ordered Mg0.5Cd0.25Hg0.25S0.25Se0.75 [Amm2, #38] by LAK → V/N 27.7 Å^3/atom
Mg2Cd5Te7 [R3m] by r2SCAN meta-GGA → hole conductivity effective mass (directional harmonic mean) 0.309 m0
Al4NP2As [R3m] by DFT (PBEsol) → second-order elastic constant C44 37.38 GPa, polycrystalline Poisson's ratio ν (Hill average) 0.321, Vickers hardness HV from an empirical formula 5.684 GPa, longitudinal wave speed cL in a polycrystal 6.969 km s⁻¹, transverse wave speed cT in a polycrystalline solid 3.582 km s⁻¹, Debye temperature from elastic constants 453.1 K
Ir2Si [Fm-3m, #225] by DFT-LDA (remark: without LO-TO splitting) → highest optical phonon frequency at Γ 396 cm^-1
AuNb2B2 [Cmmm, #65] by r2SCAN meta-GGA → density of states within about 0.2 eV of the Fermi energy 0.341 states/eV per atom, free-carrier plasma energy averaged over all directions 4.327 eV, orientation-averaged ρλ product 15.15 10⁻¹⁶ Ω m²
NiPSe3 [C2/m, #12] by optB86b-vdW (remark: not the ground state) → net spin moment 0.28 μB/atom
Pd3YMg2 [P4/mmm, #123] by HSE12s → computed band-gap energy 0.00 eV
Sr2Se3 [I41md] by PET-OMat-S (machine-learned potential) → lowest optical phonon frequency at Γ (imaginary shown as negative) 24.78 cm^-1
chalcopyrite BeGeN2, (001) biaxial strain, ε = +0.8% by TM → strain energy per atom 1.056 meV/atom, average in-plane stress (σxx + σyy)/2 (tensile > 0) 2.362 GPa
orthorhombic tridymite (SiO2) [C2221, #20], (001) biaxial strain, ε = -0.5% by DFT (PBEsol) → lowest optical phonon frequency at Γ (imaginary shown as negative) 39.68 cm^-1
RhRb3H6 [Fm-3m, #225] by LDA (VWN) → conduction-band effective mass 0.51 m0
Pb3GeS3Se [R3m] by HSE06 hybrid DFT → heat of formation -0.44 eV atom⁻¹
Rh2FeTi3 [P4/mmm, #123] by DFT (PBEsol) → density of states within about 0.4 eV of the Fermi energy 0.933 states/eV per atom
Ca2SrTe3 [P-3m1, #164] by OFR2 → conduction-band effective mass 0.36 m0
TlY2CsSe4 [P-6m2, #187] by MS-B86bl → heat of formation -1.59 eV atom⁻¹
RhNiMg4 [Cmmm, #65], (010) biaxial strain, ε = -3% by HSE06 hybrid DFT → V/N 16.1 Å^3/atom